Calculated properties

periclase (magnesium monoxide), Hf_Mg defect, spin-polarized, total moment 1 μB at charge state +1 and 2 μB at charge state 0
functional: DD-r2SCAN
remark: such values missed their lab check
ΔE_rel at q = +1, initial geometry q = 0: 1.32 eV
Huang–Rhys factor S for relaxation in charge state +1 from the geometry of charge state 0: 18
effective phonon energy ħΩ in charge state +1, along the +1/0 configuration coordinate: 67 meV
ΔE_rel at q = 0, initial geometry q = +1: 1.32 eV
Huang–Rhys factor S for relaxation in charge state 0 from the geometry of charge state +1: 18
effective phonon energy ħΩ in charge state 0, along the +1/0 configuration coordinate: 67 meV